| Crystal | Space group | Case | Method | Result |
|---|---|---|---|---|
| Ba6Mg19Al5 | F-43m | - | DFT-r2SCAN | density 2.76 g cm⁻³; crystal binding energy relative to isolated atoms 2.15 eV per atom; density of states at the Fermi level 0.497 per eV per atom |
| Ti2V4C5 | P3112, #151 | - | DFT-r2SCAN | density 5.38 g cm⁻³; energy relative to competing phases 7 meV/atom; crystal binding energy relative to isolated atoms 6.78 eV per atom; density of states at the Fermi level 0.28 per eV per atom |
| ThFe4P2 | P42/mnm, #136 | - | DFT-r2SCAN | density 8.47 g cm⁻³; energy relative to competing phases 58 meV/atom; crystal binding energy relative to isolated atoms 5.07 eV per atom; density of states at the Fermi level 0.44 per eV per atom |
| Cr3Si-type Mo3Os(321) surface | - | - | DFT-r2SCAN | E_vac − EF 4.30 eV |
| TlGeF3 | R3m, #160 | - | HSE06 with spin-orbit coupling where it matters, at 300 K | density of states effective mass of holes calculated with the HSE06 hybrid functional 3.57 m_e |
| Ru2ZnSn | Fm-3m | (311) surface | DFT-PBEsol | surface energy γ 1.89 J m⁻² |
| Ir3Si4 | Pnma, #62 | - | DFT-r2SCAN | E_form -0.71 eV per atom |
| NaZnGa3GeTe4 | P213, #198 | - | r2SCAN+rVV10 | average volume per atom 27.6 Å3/atom |
| CsPt2Sn3 | P-3m1, #164 | - | DFT-r2SCAN | modulus of rigidity 15 GPa; elastic modulus (E) 41 GPa |
| KGa11O17 | P63/mmc | - | DFT-r2SCAN | E_form -2.09 eV per atom |
| Mg3Hf4NbN8 | P-4m2, #115 | - | DFT-r2SCAN | calculated energy band gap 0.00 eV |
| Ca6Zr7Tc(BO3)14 | R-3 | - | DFT-r2SCAN | E_form -3.04 eV per atom |
| Fe2AlB2 MAB phase | - | - | DFT-r2SCAN | density 5.88 g cm⁻³; density of states at the Fermi level 0.13 per eV per atom |
| Cs2Ba3Mo3Re2O20 | I-4 | - | DFT-HSE06 | calculated direct band gap 4.76 eV |
| Hf6IrGa2 | I4/mcm, #140 | - | DFT-r2SCAN | modulus of rigidity 32 GPa; elastic modulus (E) 88 GPa |
| Rb2Bi2Hf3S10 | C2/m, #12 | - | r2SCAN+rVV10 | calculated energy band gap 1.48 eV |
| Sm2TaC2N | P-3m1 | (10-10) surface | DFT-r2SCAN | E_vac − EF 2.42 eV |
| Hf2In2N | R-3m | - | DFT-r2SCAN | E_form -0.84 eV per atom |
| Ga3RhO6 | P21/c | - | DFT-r2SCAN | E_form -1.78 eV per atom |
| V6TcRu | I4/mmm, #139 | - | DFT-r2SCAN | density 7.91 g cm⁻³; energy relative to competing phases 9 meV/atom; crystal binding energy relative to isolated atoms 5.40 eV per atom; density of states at the Fermi level 0.56 per eV per atom |
| K8Pb8O11 | P2, #3 | no spin | DFT-r2SCAN | average volume per atom 22.3 Å3/atom |
| Nb5S2 | I4/mmm | - | r2SCAN+rVV10 | density 7.32 g cm⁻³; energy relative to competing phases 48 meV/atom; crystal binding energy relative to isolated atoms 6.39 eV per atom; density of states at the Fermi level 0.68 per eV per atom |
| RhCdSn | P4/nmm, #129 | - | DFT-r2SCAN | E_form -0.30 eV per atom |
| Ba4Ag3Si20(210) surface | P-43n, #218 | - | DFT-r2SCAN | surface energy γ 0.93 J m⁻² |